formula & theory & average Fermi velocity [10⁵ m/s] \\
\hline
L11 CuPt & DFT-PBEsol & 7.495 \\